crystal, case, functional, remark, "min. d(In–Ge), adsorbate In to surface Ge [Å]", "min. d(In–Si), adsorbate In to surface Si [Å]", "min. d(C–Ge), adsorbate C to surface Ge [Å]", "min. d(C–Si), adsorbate C to surface Si [Å]"
"InMe3 adsorbed on bare Si0.5Ge0.5(100), with buckled dimers (p(2×2))", "coverage 0.82 per nm², reacted: split into InCH3 (on Ge and Si), CH3 (on Ge) and CH3 (on Si), 2 In-C bonds opened", r²SCAN+rVV10, one random arrangement of the alloy, 2.70, 2.63, 1.97, 1.89